Q: What does GGA-PBEsol give for the (110) face of SnSi2 [I4/mmm, #139] (d_slab = 4.7 Å) (remark: doubtful: the k-mesh, or the interpolation on it, may be too coarse)?
A: The density of states within about 0.2 eV of the Fermi level is 0.530 states/eV per atom.